When MnNi4Al3(110) surface [Im-3m, cubic] is calculated with DFT-r2SCAN, the γ_surf is 1.8 J/m2.

When Fe2Si3 [P-4c2, tetragonal] is calculated with DFT-HSE06, the computed E_g is 0.7 eV.

We ran r²SCANh on VWO4 [P2/c] and found that its formation energy per atom is -2.5 eV per atom.

When AlAs7(100) surface [P213, cubic] is calculated with r²SCAN+rVV10 (remark: perhaps lowered by a distortion), the γ_surf is 0.3 J/m2.

When Mg6Pd3Sn [P4/mmm, tetragonal] is calculated with DFT-PBEsol, the net magnetization is 0.0 μB/atom.

We ran DFT-r2SCAN on TlSr2LaO4 [P4/mmm, tetragonal] and found that its ρ_calc is 6.88 g cm⁻³, its signed distance to the hull of all other phases (positive above) is 270 meV per atom, its crystal binding energy relative to isolated atoms is 5.12 eV per atom and its D(E_F) is 0.17 per eV per atom.

We ran DFT-r2SCAN on PdPt2 [P63/mmc, hexagonal] and found that its cell volume per atom is 15 Å³/atom.

We ran Boltzmann equation in r²SCAN on Cu2ZnSiSeS3 [Cm, monoclinic] and found that its ratio of coherence conductivity κ_c to total lattice thermal conductivity κ_L at 300 K (BTE with the r2SCAN functional) is 1.75 %, its lattice thermal conductivity anisotropy ratio κ_max/κ_min at 300 K (BTE, r2SCAN) is 1.15, its minimum over directions of the r2SCAN lattice thermal conductivity (LTC) at 300 K is 6.40 W/m·K, its average relative linewidth ⟨Γ/ω⟩ at 300 K from the r2SCAN phonon Boltzmann equation is 2.47 % and its average lattice thermal conductivity at 300 K from the Boltzmann transport equation with r2SCAN is 6.72 W/m·K.

When strontium hexaboride (SrB6) [Pm-3m, cubic] is calculated with r²SCAN with spin-orbit coupling, the energy gap at the r²SCAN level with spin–orbit interaction is 0.00 eV.

We ran DFT-HSE06 on K8Bi3Ta5O24 [R-3m] and found that its formation energy per atom is -2.1 eV per atom.

We ran DFT-r2SCAN on Ta4W3 [P6/mmm, hexagonal] and found that its cell volume per atom is 18 Å³/atom.

We ran r²SCAN+U on Na2MgMnF6 [R3, rhombohedral] and found that its bulk modulus B is 75 GPa.

When CaNi3O5 [P21/m, monoclinic] is calculated with DFT-r2SCAN, the cell volume per atom is 10 Å³/atom.

We ran r²SCAN+rVV10 on the (210) surface of orthorhombic MgSiN2 [Pna21] and found that its γ_surf is 2.4 J/m2.

We ran Meep, on r²SCAN on LaIr3SiB [P-6m2] and found that its dense L/S contrast of the mask is 98.6 % and its mask ΔBF between two pitches is 6.2 nm.

We ran r²SCAN, from the elastic constants on Pt2SnO6 [Pm, monoclinic] and found that its compressional wave speed in the polycrystal is 4.09 km/s, its polycrystalline transverse sound velocity is 2.26 km/s and its Debye temperature (T_D) derived from the elastic tensor is 270 K.

We ran PBEsol+U on CuVMoO6 [C2] and found that its high-frequency relative permittivity is 10.46, its lowest optical phonon frequency is 73 cm⁻¹, its max. Gamma-point phonon frequency (incl. LO/TO splitting) is 974 cm⁻¹, its largest principal Born effective charge of Mo is 10.09 e and its refractive index for light polarised along the slowest principal axis is 3.59.

We ran DFT-r2SCAN on Sc2Ti3B10 [P6/mmm] and found that its shear elastic modulus is 245 GPa and its E is 544 GPa.

When 2H-molybdenum diselenide [P63/mmc, hexagonal] is calculated with G0W0 with spin-orbit coupling, the computed E_g is 1.3 eV. When MoSe2 (P63/mmc) is measured, the band gap is 1.1 eV (layer-type).

When Ba3LaZr2Ti2N8 [P4mm, tetragonal] is calculated with r²SCAN+rVV10, the smallest principal value of ħω_p is 1.90 eV, the median-to-maximum ratio of the plasma frequencies along the three principal axes is 1, the solar absorption efficiency of a flat surface is 75 %, the T_vis (daylight, 10 nm thick film) is 73 %, the Q_LSP (−ε′/ε″) at 1550 nm is 1.51 and the R(1550 nm) is 53 %.

We ran DFT-r2SCAN on LiHfCdB3 [P-3m1, trigonal] and found that its shear elastic modulus is 52 GPa and its E is 130 GPa.

When Sr2RuC18H18Br6 [P-1] is calculated with DFT-HSE06, the computed minimum direct band gap is 2.59 eV and the computed SOC-corrected band gap is 2.46 eV.

We ran strained cells' stresses (r²SCAN+rVV10) on NaAlSn5 [P1, triclinic] (temperature: 900, bands: hse06, carriers: electrons, doping: 19) and found that its P-wave modulus (AMSET input) is 72 GPa.

We ran DFT-HSE06 on Ca3Si8P14 [P21/c] and found that its computed minimum direct band gap is 1.94 eV, its ρ_calc is 2.52 g cm⁻³ and its signed distance to the hull of all other phases (positive above) is -5 meV per atom.

We ran DFT-r2SCAN on Ni6Si2B [P-62m, hexagonal] and found that its shear elastic modulus is 87 GPa and its E is 233 GPa.

We ran DFT-r2SCAN on HfCo3 [R-3m] and found that its cell volume per atom is 13 Å³/atom.

We ran DFT-r2SCAN on KIO3 [R3c] and found that its ε_∞ (r2SCAN) is 3.29.

We ran DFT-r2SCAN on ScVB3 [Cmcm] and found that its ρ_calc is 4.11 g cm⁻³, its signed distance to the hull of all other phases (positive above) is 366 meV per atom, its crystal binding energy relative to isolated atoms is 6.00 eV per atom and its D(E_F) is 0.29 per eV per atom.

We ran Boltzmann equation in r²SCAN, with Ac's mass set to 138.9 on LaAcAl2O6 [Fm-3m, cubic] (temperature: 300, mass of: Ac, mass: 138.9) and found that its average lattice thermal conductivity at 300 K (BTE, r2SCAN) with the atomic mass of one element changed is 9.79 W/m·K, its maximum directional κ_L at 300 K from the r2SCAN phonon Boltzmann transport equation with one element's mass modified is 9.79 W/m·K, its lattice thermal conductivity along the least conductive direction at 300 K (BTE, r2SCAN, one element's atomic mass modified) is 9.79 W/m·K, its lattice thermal conductivity anisotropy κ_max/κ_min at 300 K with one element's mass changed (BTE, r2SCAN) is 1.00, its orientationally averaged lattice thermal conductivity κ_l at 300 K with monoisotopic elements and mass substitution on one species (Peierls–Boltzmann equation, r2SCAN) is 9.80 W/m·K and its mean fractional linewidth ⟨Γ/ω⟩ at T = 300 K from the phonon BTE (r2SCAN, one element assigned a different mass) is 2.20 %.

When VCoAlB6 [Pbam, orthorhombic] is calculated with DFT-r2SCAN, the net magnetization is 0.0 μB/atom.

We ran r²SCAN+U on Tl2Mo4O13 [P63] and found that its cell volume per atom is 17 Å³/atom.

When LiFe2CrRh2O8 [P43212, tetragonal] (temperature: 300, grain: 50) is calculated with r²SCAN+U (remark: without scattering by spins), the largest principal value of the r2SCAN+U BTE lattice thermal conductivity tensor at 300 K is 23.48 W/m·K, the average κ_L at 300 K without isotope scattering (r2SCAN+U, phonon BTE) is 22.61 W/m·K, the a-axis lattice thermal conductivity κ_lat at 300 K (r2SCAN+U, phonon BTE) is 22.00 W/m·K, the lattice contribution to the thermal conductivity along b at 300 K (Peierls–Boltzmann equation, r2SCAN with a Hubbard U correction) is 22.00 W/m·K and the κ_L along c at 300 K (r2SCAN+U, phonon BTE) is 23.48 W/m·K.